Computed values

* α-cristobalite SiO2(101) with a single-silanol density of 4.9 nm⁻², band of the torsion of OH bonded to B (mixed with the bend of OH bonded to Hf and Si; one mode per cell) at the reacting site after the step B-O-H* + Hf(NMe2)4 → B-O-Hf(NMe2)3* + HNMe2 (earlier: BCl3 binds at O-H and loses Cl as HCl, then H2O replaces the grafted group's Cl with OH, releasing HCl (twice)), cell area 1.6 nm²: r2SCAN+rVV10 (remark: the product may have lower forms; less sure, as it couples to atoms that were held) share of the named motion in the band 51 %